Calculated properties

[r²SCAN] orthorhombic Ba₆Si₂Bi [Immm, No. 71]: Ba 5p orbital occupancy per atom = 6.0, centroid of the occupied Ba 5p PDOS (EF = 0) = -14.36 eV, Si 3p orbital occupancy per atom = 4.0, centroid of the occupied Si 3p PDOS (EF = 0) = -1.42 eV, Bi 6s orbital occupancy per atom = 1.9, centroid of the occupied Bi 6s PDOS (EF = 0) = -10.43 eV